DFT results

At the r²SCAN level, Pt3AuBi8 in R-3 shows a density of 12.81 g/cm³, a mean distance to the nearest neighbour of 2.799 Å, a lattice constant a of 9.673 Å, a lattice constant c of 11.78 Å and a mean distance from the Bi site to its 4 nearest neighbours of 2.879 Å.
According to rVV10+SOC, RePt₂SSe₅ in P3m1 has a net magnetic moment of 0.1 μB per atom.
According to r²SCAN+D3(BJ)-ATM, C₆H₆I₂N₂O in P1̄ has a theoretical band gap of 2.3 eV.
At the r²SCAN+SOC level, Ba₃BiAs₄ in Immm (remark: doubtful) shows a density of states within about 0.2 eV of the Fermi level of 0.384 states/eV per atom.
According to r²SCAN, Ga₃Al₃As₂Sb₄ in P3m1 has a volume of 27 Å³ per atom.
At the DFT-LDA level, BaCaRh₄In₂ in P2/m shows a density of states within about 0.2 eV of the Fermi level of 0.767 states/eV per atom.
At the GGA-PBEsol level, Rb₂Si₂Se₅ in C2/c ((001) in-plane biaxial strain of -3.6%) shows a volume of 31 Å³ per atom.
According to rVV10, carbon bisulfide in Pbcn (at a pressure of 1.5 GPa) has a volume of 22 Å³ per atom.
At the TM level, B₈P₆SbAs in Amm2 shows a hole mass (harmonic mean over directions) of 0.279 m_e.
According to r²SCAN+rVV10, AgCuNiSn in Pmmm has a density of states within about 0.2 eV of the Fermi level of 0.406 states/eV per atom and a mean Fermi velocity of 7.312 10⁵ m/s.
According to vdW-DF-cx, B2 NiTi in Pm3̄m (at a pressure of 16 GPa) has a reflectance at 589 nm of 30.05 %, a refractive index at 589 nm of 2.503, an extinction coefficient at 589 nm of 1.429, a refractive index at 193 nm of 0.717 and an extinction coefficient at 193 nm of 2.343.
At the r²SCAN level, RaSr₂PdO₅ in Immm shows a density of 6.921 g/cm³, a mean distance to the nearest neighbour of 2.238 Å, a lattice constant a of 3.989 Å, a lattice constant b of 6.031 Å, a lattice constant c of 11.72 Å and a mean distance from the Ra site to its 10 nearest neighbours of 2.987 Å.